With r²SCAN, we obtain for a Zn atom (bonded to 4 O at 1.86 to 2.21 Å) in amorphous Ga-Zn oxide (Ga:Zn = 1:5) (defect-free, quenched sample 4) (remark: such values missed their lab check; a learned potential made the glass) a C_Q (e²qQ/h) of ⁶⁷Zn of 49.0 MHz and an asymmetry parameter η of the electric field gradient tensor of 0.64. With HSE06 on r2SCAN geometries, we obtain for a Zn atom (bonded to 4 O at 1.91 to 2.11 Å) (the lower in coupling of 2 such) in amorphous ternary oxide containing gallium and zinc in a mole ratio of 1 to 2 (pristine, quenched model 5) (remark: such values missed their lab check; a learned potential made the glass) a C_Q (e²qQ/h) of ⁶⁷Zn of -19.3 MHz. Calculations on a Zn atom (bonded to 4 O; 3.56 Å from the defect) at an O vacancy (charge +2; the missing O was bonded to 4 Zn; nearest metals Zn at 2.2 Å, Zn at 2.2 Å, Zn at 2.3 Å, Zn at 2.6 Å and In at 2.9 Å) in amorphous ternary oxide containing indium and zinc in a mole ratio of 1 to 5 with r²SCAN (remark: such values missed their lab check; a learned potential made the glass) yield a C_Q (e²qQ/h) of ⁶⁷Zn of -16.4 MHz and an asymmetry parameter η of the electric field gradient tensor of 0.79.